r²SCAN+rVV10 with HSE06 band edges predicts that MgCu2-type ScNi2 (100)/ferroelectric orthorhombic HfO2 (100) (remark: this method failed a lab check: a barrier's change between two metals on one substrate) has a Φ_Bn of 1.61 eV and a Φ_Bp of 4.43 eV.
r²SCAN+rVV10 with HSE06 band edges gives Mo (110) on top of β-gallia-structured Ga2O3 (100) a Φ_Bn of 0.0388 eV.
r²SCAN with HSE06 band edges predicts that an Y3Si5 contact on InAlP2 (001) (remark: this method failed a lab check: a barrier's change between two contacts on one III–V crystal; this method failed a lab check: a barrier's change between two nitrides or other such compounds on Si or Ge) has a Φ_Bn of 1.08 eV and a Φ_Bp of 1.15 eV.
r²SCAN+rVV10 with HSE06 band edges predicts that β-DyH2 (111)/cubic SrF2 (111) (remark: this method failed a lab check: a barrier's change between two metals on one substrate; 4f levels left out) has a Φ_Bn of 1.67 eV and a Φ_Bp of 7.40 eV.
r²SCAN+rVV10 with HSE06 band edges predicts that B1 LaBi (100)/β-Li3Sb (110), coincidence cell 2 (remark: this method failed a lab check: a barrier's change between two metals on one substrate) has a Φ_Bn of 0.544 eV and a Φ_Bp of 0.484 eV.
r²SCAN+rVV10 with HSE06 band edges gives tetragonal Pt2Si (112)/cubic BeS (110) (remark: this method failed a lab check: a barrier's change between two metals on one substrate) a Φ_Bn of 1.72 eV and a Φ_Bp of 2.36 eV.
r²SCAN+rVV10 with HSE06 band edges predicts that Pm-3m FeCo(110) on Fm-3m NaCl(110), fit 2 (remark: this method failed a lab check: a barrier's change between two metals on one substrate) has a Φ_Bn of 2.15 eV and a Φ_Bp of 4.54 eV.
r²SCAN+rVV10 with HSE06 band edges gives α-Co2Si (100)/zinc-blende BN (100) (remark: this method failed a lab check: a barrier's change between two metals on one substrate) a Φ_Bn of 4.25 eV and a Φ_Bp of 1.54 eV.
r²SCAN with HSE06 band edges gives a NiAs contact on CdSe (0001) (remark: this method failed a lab check: a barrier's change between two contacts on one III–V crystal; this method failed a lab check: a barrier's change between two nitrides or other such compounds on Si or Ge) a Φ_Bn of 0.302 eV and a Φ_Bp of 1.11 eV.
r²SCAN+rVV10 with HSE06 band edges predicts that hexagonal ScB2 (0001)/4H SiC (0001)B, coincidence cell 3 (remark: this method failed a lab check: a barrier's change between two metals on one substrate) has a Φ_Bn of 0.817 eV and a Φ_Bp of 2.32 eV.
r²SCAN+rVV10 with HSE06 band edges predicts that NiAl(110) on Sr-ended SrZrO3(101) (orthorhombic perovskite structure) has a Φ_Bn of 1.14 eV.
r²SCAN+rVV10 with HSE06 band edges gives PdTe2/GeSe monolayer (remark: this method failed a lab check: a barrier's change between two contacts, against spectra) a Φ_Bn of 1.28 eV and a Φ_Bp of 0.591 eV.
r²SCAN with HSE06 band edges gives a TiGe2 contact on Ga2AsP (001) (remark: this method failed a lab check: a barrier's change between two contacts on one III–V crystal; this method failed a lab check: a barrier's change between two nitrides or other such compounds on Si or Ge) a Φ_Bn of 0.938 eV and a Φ_Bp of 0.869 eV.
r²SCAN+rVV10 with HSE06 band edges gives orthorhombic LaRh (111)/B1 MgO (100), coincidence cell 2 (remark: this method failed a lab check: a barrier's change between two metals on one substrate) a Φ_Bn of 2.68 eV and a Φ_Bp of 4.02 eV.
r²SCAN+rVV10 with HSE06 band edges gives face-centered cubic Au (111)/trigonal Si3N4 (10-10) (remark: this method failed a lab check: a barrier's change between two metals on one substrate) a Φ_Bn of 4.81 eV and a Φ_Bp of 1.33 eV. Experimentally, Au on Si3N4 (amorphous) has a Schottky barrier for holes of 1.9 eV (film).
r²SCAN with HSE06 band edges predicts that a Mo2C contact on ZnSe (001) (remark: this method failed a lab check: a barrier's change between two contacts on one III–V crystal; this method failed a lab check: a barrier's change between two nitrides or other such compounds on Si or Ge) has a Φ_Bn of 1.42 eV and a Φ_Bp of 0.869 eV.